{"formula": "NbC", "sg": "Fm-3m", "case": "dissolved Ir, rich limits set by the pure elements or spontaneous vacancies, ignoring other compounds", "xc": "optB86b-vdW on r2SCAN geometries", "remark": "not checked against measurements; this route is in doubt", "Nb-rich equilibrium activation enthalpy of interstitial diffusion, with its most stable site as the zero of energy [eV]": 6.93, "C-rich equilibrium activation enthalpy of interstitial diffusion, with its most stable site as the zero of energy [eV]": 7.06}
{"formula": "periclase (magnesia)", "case": "Pt(Mg) defect, net spin 1 μB at charge +1 and 2 μB at charge 0", "xc": "r2SCAN meta-GGA", "remark": "such energies were too low in their lab check", "vertical emission energy for radiative capture of an electron by the defect in charge state +1 [eV]": 1.48, "vertical optical ionization energy, electron to the conduction band, initial charge state 0 [eV]": 4.61, "vertical emission energy for radiative hole capture at charge state 0 [eV]": 1.08, "vertical optical transition energy for hole ionization at q = +1 [eV]": 4.21}
{"formula": "the aqueous conversion of [La(C3H3O4)(H2O)8]²⁺ (tricapped trigonal prismatic, singlet, ligand bound by 1 carboxyl O, protonated at carboxyl O) to [La(C3H3O4)(H2O)7]²⁺ (capped square antiprismatic, singlet, ligand bound by 2 carboxyl O, protonated at carboxyl O)", "case": "balanced by liquid water; ligand, in any protonation state: malonate", "xc": "PBE0-D3(BJ)/SMD//B3LYP-D4 with no outer waters", "remark": "not checked against measurements", "standard Gibbs energy change (ΔG°, 25 °C) [kJ/mol]": -5.8}
{"formula": "SiO2(101) (α-cristobalite, 4.9 single silanols/nm²)", "case": "gain peak (mostly the antisymmetric C-H stretch of CH3 bonded to N; the highest in wavenumber of 3 such) in the infrared difference spectrum (after less before, reacting groups only, field normal to the surface, 20 cm-1 line width) of the step O-H* + HfCp(NMe2)3 → O-Hf(NMe2)3* + CpH, 1.6 nm² cell", "xc": "r2SCAN+rVV10", "remark": "such values missed their lab check in r2SCAN+rVV10; the product may have lower forms", "vibrational frequency in the harmonic approximation [cm⁻¹]": 3078}
{"formula": "amorphous 2:1:1 indium-gallium-zinc oxide", "case": "O atom (neighbours In at 2.15 Å (which has 5 O), In at 2.23 Å (5 O), In at 2.27 Å (6 O), In at 2.27 Å (6 O)), defect-free, quenched sample 7, 1 eV broadening, energy scale calibrated to ZnO's measured peak", "xc": "r2SCAN with half a core hole", "remark": "not checked against measurements; a learned potential made the glass", "maximum cross-section σ_max of the 1st of 4 O K-edge absorption peaks [Mb]": 1.23, "peak absorption cross section at the oxygen K edge (2nd peak out of 4) [Mb]": 0.90, "photoabsorption cross-section σ at the 3rd of 4 O K-edge peaks [Mb]": 0.87, "maximum cross-section of the 4th of 4 peaks in the O K-edge absorption spectrum [Mb]": 0.44}
{"formula": "tantalum mononitride", "sg": "P-62m", "case": "magnesium diffusion via vacancies, on Ta's site, paired with a vacancy of Ta", "xc": "r2SCAN meta-GGA", "remark": "not checked against measurements; may not be converged with the cell's size", "binding energy of the solute–vacancy pair (positive values mean binding) [eV]": -0.50}
{"formula": "SiH2I2 on Si0.5Ge0.5(100) whose Si–Ge dimers carry OH on Si and H on Ge, alternating sides along the row", "case": "coverage 0.82 per nm², intact", "xc": "r2SCAN+rVV10", "remark": "one random arrangement of the alloy; at best metastable, as a reacted form is lower in r2SCAN+rVV10", "adsorption-induced deformation energy of the surface [eV]": 0.06, "adsorbate distortion energy [eV]": 0.03, "ΔE_int of the deformed adsorbate and slab [eV]": -0.64, "change in nonlocal dispersion energy on adsorption [eV]": -0.29, "change in zero-point energy upon adsorption [eV]": 0.01, "maximum adsorbate vibrational wavenumber (harmonic approximation) [cm⁻¹]": 2293}
{"formula": "As_Si in ZrSi2(021) (Si termination, depth 5.6 Å)", "case": "axes c < a < b", "xc": "BEEF-vdW on rescaled rev-vdW-DF2 geometries", "remark": "the same calculation in rev-vdW-DF2 missed its lab check on pure metals", "substitution energy of As for Si (As referenced to gas-phase AsH3 minus 3/2 H2, Si to solid Si) [eV]": -0.52}
{"formula": "an extra Re atom in amorphous TaB2", "case": "relaxed from the largest voids, mean over sites", "xc": "RPBE on r2SCAN geometries", "remark": "the same calculation in r2SCAN missed its lab check; a learned potential made the glass; the glass settled further at some sites; other atoms move most in some hops; single hops understate the barrier to diffusion", "minimum single-hop barrier [eV]": 2.58, "solution energy at the transition state of the lowest-barrier hop (bulk Re reference) [eV]": 2.80}
{"formula": "the reaction W(C2H5)Cl4* + H* → WCl4* + C2H6* on W(110)", "xc": "harmonic transition-state theory on r2SCAN+rVV10//rev-vdW-DF2", "remark": "the same calculation in rev-vdW-DF2 missed its lab check on barriers; only an estimate, as no saddle converged", "log10 of the forward rate constant in s⁻¹ at 200 °C, per site at unit coverages": -3.5, "log10 of the forward rate constant in s⁻¹ at 300 °C, per site at unit coverages": -0.6, "log10 of the forward rate constant in s⁻¹ at 400 °C, per site at unit coverages": 1.5, "log10 of the reverse rate coefficient in s⁻¹ per surface site at 300 °C, for unit coverages of the reacting species": 0.2}
{"formula": "Ru2Al3", "sg": "I4/mmm", "case": "K migration by the vacancy mechanism, on Ru's site, paired with a vacancy of Ru, rich limits set by the pure elements or spontaneous vacancies, ignoring other compounds", "xc": "RPBE on r2SCAN geometries", "remark": "the same calculation in r2SCAN missed its lab check; may not be converged with the cell's size; diffusion in real samples may be far faster", "Ea for diffusion, equilibrium cv, Ru-rich [eV]": 4.39, "Ea for diffusion, equilibrium cv, Al-rich [eV]": 2.70}
{"formula": "amorphous 1:3:2 indium-gallium-zinc oxide", "case": "Ga atom (neighbours O at 1.89, 1.90, 1.92, 2.04 and 2.08 Å; nearest metal Ga at 2.88 Å; 5.21 Å from the defect) at an O vacancy holding one H (charge 0; as H on metal; the missing O was bonded to 1 In and 2 Ga; nearest metals Ga at 1.7 Å, In at 2.2 Å, Ga at 2.8 Å, Ga at 2.8 Å and Ga at 3.3 Å)", "xc": "LAK on r2SCAN geometries", "remark": "a learned potential made the glass; this form is never the stable one in HSE06", "Ns↑ − Ns↓ in the atom's PAW sphere [electrons]": 0.002, "p spin population ρp inside the atom's PAW sphere [electrons]": 0.004, "atomic d spin population ρd within the PAW radius [electrons]": 0.006}
{"formula": "Ru(0001), with a quarter layer of O in hcp hollows (2×2)", "case": "band of the symmetric N-C stretch of CH3 bonded to N (4 modes per cell) at the reacting site after the step Ti(NMe2)4 → Ti(NMe2)3* + NMe2*, 1.0 nm² cell", "xc": "r2SCAN+rVV10", "remark": "the product may have lower forms", "average length of the bonds undergoing the stretching vibration [angstrom]": 1.457, "longitudinal interatomic force constant (Cartesian IFC) of the bond [eV/Å²]": 18.7}
{"formula": "amorphous 2:1:2 indium-gallium-zinc oxide", "case": "O atom (bonded to 2 In and 1 Zn; 2.63 Å from the defect) at an O vacancy holding one H (charge +1; as H on metal; the missing O was bonded to 3 In and 1 Zn; nearest metals In at 1.8 Å, Zn at 2.0 Å, In at 2.2 Å, Ga at 3.5 Å and Zn at 3.7 Å)", "xc": "r2SCAN meta-GGA", "remark": "such values missed their lab check; a learned potential made the glass; includes a lasting rearrangement of the glass", "C_Q(¹⁷O) [MHz]": 5.54, "electric field gradient asymmetry parameter": 0.65}
{"formula": "wurtzite zinc(II) oxide", "case": "Cu(Zn)-Al(Zn), charge +1, spin 1/2, about Cs symmetry, nucleus: O with 1 Cu at 1.92 Å and 3 Zn at 1.99 Å, 1.92 Å from the atom with the most spin", "xc": "HSE06 hybrid DFT", "principal component of A(¹⁷O) with the smallest absolute value [MHz]": -20.9, "oxygen-17 hyperfine interaction tensor eigenvalue with the middle absolute value [MHz]": -21.0, "largest-magnitude principal value of the ¹⁷O hyperfine tensor [MHz]": -66.7, "core-polarisation term of the isotropic ¹⁷O HFCC [MHz]": 12.0}
{"formula": "rutile TiO2", "sg": "P42/mnm", "case": "Co on Ti's site, charge +2, spin 3/2, about Cs symmetry, nucleus: Ti with 6 O at 1.82 to 2.17 Å, 2.17 Å from the atom with the most spin", "xc": "PBEsol on HSE06 geometries", "remark": "not checked against measurements; a lower, rearranged state exists", "⁴⁷Ti QCC [MHz]": 19.3}
{"formula": "step in which adsorbed Ir(CH2CHCHCH2) and adsorbed O react to give adsorbed Ir(CH2CHCHCH) and adsorbed OH on Ir(100)", "xc": "RPBE//rev-vdW-DF2", "activation energy Ea (reference: reactants adsorbed separately) [eV]": 1.11}
{"formula": "the reaction SiH3N(CH3)2* → SiH2N(CH3)2* + H* on Si-terminated MnP-type RhSi(011) (axes b < a < c) precovered with 3.8 CH2CHCH2 per nm²", "case": "1.58 nm² cell", "xc": "harmonic transition-state theory on r2SCAN+rVV10//rev-vdW-DF2", "remark": "the same calculation in rev-vdW-DF2 missed its lab check on clean surfaces' barriers; the layer has a lower arrangement that the search missed; the layer rearranges into a higher form than its reference, and a lower one may exist; any barrier to entering the layer is left out; may be too fast, as any rise to the separated fragments isn't counted", "log10 of the reactive sticking coefficient at 300 °C, neglecting site blocking by the layer": -0.1}
{"formula": "C-type yttrium(III) oxide", "case": "Zr(Y)-Zr(Y), in its lowest form at each charge", "xc": "r2SCAN meta-GGA", "remark": "its two charges lie on unlike sites or axes; not checked against measurements", "trap level Et − Ev (0/1−) [eV]": 4.62, "pressure coefficient of the (0/-1) charge transition level with respect to the valence band edge [meV/GPa]": 24, "linear pressure coefficient of E_CBM − ε(0/-1) [meV/GPa]": 3}
{"formula": "dissociation of adsorbed SiFI3 into adsorbed SiFI2 and I on Mo/Si-terminated tetragonal MoSi2(110)", "xc": "rev-vdW-DF2", "remark": "not checked against measurements", "ΔE_rxn (species adsorbed separately) [eV]": -0.70}
{"formula": "gas-phase protolysis Pt(CH3)2(cod) + HN(CH3)2 → Pt(N(CH3)2)(CH3)(cod) + CH4", "case": "cod: 1,5-cyclooctadiene", "xc": "PBE0-D3(BJ)//ωB97X-D3(BJ)", "remark": "the same calculation in ωB97M-V missed its lab check on activation energies", "activation enthalpy ΔH‡ at 298 K for the singlet pathway from isolated reactants [kJ/mol]": 142.8}
{"formula": "monoclinic zirconium oxide", "case": "N(O)-Mg(Zr), charge +3, on the O site with 3 Zr at 2.05 to 2.16 Å, atom: O with 1 N at 1.28 Å, 1 Mg at 2.24 Å and 2 Zr at 2.44 to 2.59 Å, 1.3 Å from the defect", "xc": "r2SCAN meta-GGA", "net Bader charge on O in the ground state [e]": -0.74, "shift in the QTAIM atomic charge of O from its value in the defect-free crystal [e]": 0.56}
{"formula": "adsorbate-free α-Al2O3(0001)", "case": "recoil ejection of O from the surface, kick 50° from the outward normal at a random open azimuth to the O atom, which has 3 O-Al bonds to the surface and lies 0.14 Å below the highest atom, 1.37 nm² cell at 0 K, one trajectory after a recoil of 15.08 eV", "xc": "r2SCAN molecular dynamics", "kinetic energy of the oxygen atom's motion normal to the surface at 6.21 fs into the trajectory [eV]": 5.68, "kinetic energy of the oxygen atom's motion normal to the surface at 12.51 fs into the trajectory [eV]": 4.77, "kinetic energy of the oxygen atom's motion normal to the surface at 19.26 fs into the trajectory [eV]": 4.09, "kinetic energy of the oxygen atom's motion normal to the surface at 26.87 fs into the trajectory [eV]": 3.70, "kinetic energy of the oxygen atom's motion normal to the surface at 35.14 fs into the trajectory [eV]": 3.12, "kinetic energy of the oxygen atom's motion normal to the surface at 42.84 fs into the trajectory [eV]": 2.68}
{"formula": "zirconium interstitial in amorphous HfO2", "case": "charge 0, mean over cells' lowest sites", "xc": "r2SCAN+rVV10 on r2SCAN geometries", "remark": "not checked against measurements; a learned potential made the glass; charge or spin leaves the guest in some cells; the glass settled further in some cells", "solution energy relative to bulk Zr [eV]": 0.75, "solution energy relative to an isolated Zr atom [eV]": -5.21}
{"formula": "an O vacancy in amorphous In-W-Zn oxide (In:W:Zn = 3:1:2)", "case": "mean over sites", "xc": "HSE06 + transition-state theory with r2SCAN prefactors", "remark": "a learned potential made the glass; not checked against measurements", "common logarithm of the vacancy jump frequency in s⁻¹ over the lowest barrier, charge state +2, at 100 °C": 4.8, "common logarithm of the vacancy jump frequency in s⁻¹ over the lowest barrier, charge state +2, at 250 °C": 7.2, "common logarithm of the vacancy jump frequency in s⁻¹ over the lowest barrier, charge state +2, at 400 °C": 8.6}
{"formula": "gaseous Zr(GeH3)(NMe2)3", "case": "name: tris(dimethylamido)(germyl)zirconium", "xc": "G0W0@ωB97X-D3(BJ)//ωB97X-D3(BJ)", "remark": "not checked against measurements", "vertical ionization energy from occupied level 13 (counted from the HOMO, degenerate levels as one) [eV]": 23.0, "vertical ionization energy from occupied level 14 (counted from the HOMO, degenerate levels as one) [eV]": 27.1, "vertical ionization energy from occupied level 15 (counted from the HOMO, degenerate levels as one) [eV]": 35.9}
{"formula": "HCOOH* → COOH* + H* on Mo(110) precovered with 10.7 CO/nm²", "case": "1.12 nm² cell", "xc": "harmonic transition-state theory on optB88-vdW//rev-vdW-DF2", "remark": "the same calculation in rev-vdW-DF2 missed its lab check on clean surfaces' barriers; the barrier may be too high, as the path starts above the reactants' lowest state; any barrier to entering the layer is left out", "log10 of the reactive sticking coefficient at 300 °C, neglecting site blocking by the layer": -7.1}
{"formula": "rhenium interstitial in amorphous W50Si20N30", "case": "relaxed from the largest voids, mean over sites", "xc": "RPBE on r2SCAN geometries", "remark": "the same calculation in r2SCAN missed its lab check; a learned potential made the glass; an estimate, as the glass settled further at some sites; a lower path may be missing; single hops understate the barrier to diffusion", "solution energy at the transition state of the lowest-barrier hop (bulk Re reference) [eV]": 2.52}
{"formula": "gas-phase dissociation TeMe(NHtBu)⁺ → TeMe + NHtBu⁺ (rearranged)", "xc": "ωB97M-V//ωB97X-D3(BJ)", "remark": "not checked against measurements; the ion is at best metastable", "reaction energy for dissociation at 0 K [eV]": -0.26}
{"formula": "molybdenum monophosphide", "sg": "P-6m2", "case": "unsupported nanowire of diameter 1.21 nm with its axis along [2-1-10], made, 26 atoms per repeat, as Mo13P13", "xc": "PBEsol on rescaled r2SCAN geometries", "remark": "functionals differ widely on its moments; another spin state competes", "maximum atomic magnetic moment [μ_B]": 0.12, "lowest signed atom-resolved magnetic moment (positive along the largest moment) [μ_B]": -0.08, "net magnetic moment per 26-atom cell (sum of atomic moments) [μ_B]": 0.36}
{"formula": "tantalum diboride", "sg": "P6/mmm", "case": "molybdenum diffusion via vacancies, on Ta's site, paired with a vacancy of Ta", "xc": "PBEsol on r2SCAN geometries", "remark": "the same calculation in r2SCAN missed its lab check", "Ea for diffusion at constant cv [eV]": 5.84}
{"formula": "the reaction CpH* → (Cp)* + H* on Rh(100)", "xc": "harmonic transition-state theory on rev-vdW-DF2", "remark": "this method missed its lab check on barriers", "log10(kf/s⁻¹) at 200 °C": 12.1, "log10(kf/s⁻¹) at 300 °C": 12.3, "log10(kf/s⁻¹) at 400 °C": 12.4, "log10 of the reverse rate coefficient in s⁻¹ per surface site at 300 °C, for unit coverages of the reacting species": 4.4, "common logarithm of the reaction probability per molecule striking the surface from the gas at 300 °C": 0.0}